Crystal; System; Theory; Result
vacancy-compensated P21/c ZrO2 with 12.5 cation% Y and 3.12% of the O sites empty (dopants filling adjacent cation layers in sequence, layer normal along c of the polar phase); variable-cell relaxation to zero stress, Zr28Y4O62 supercell; r²SCAN+rVV10; "effective coordination number of yttrium 6.4; mean bond length around Y 2.251 Å; effective coordination number of zirconium 6.5; mean bond length around Zr 2.138 Å; effective coordination number of oxygen 3.4; mean bond length around O 2.149 Å"
HfO2:Y,Ta (3.12 and 3.12 cat%, respectively) in the monoclinic P21/c phase; relaxed lattice parameters and positions (zero stress), one Hf30YTaO64 SQS, no configurational averaging; r²SCAN+rVV10; "effective coordination number of yttrium 6.8; mean bond length around Y 2.246 Å; effective coordination number of hafnium 6.7; mean bond length around Hf 2.126 Å; effective coordination number of tantalum 6.6; mean bond length around Ta 2.044 Å"